Calculated properties

Task: estimate the TASK result for Ni2AgAl3 (P4/mmm).
Answer: density of states within about 0.4 eV of the Fermi level 0.305 states/eV per atom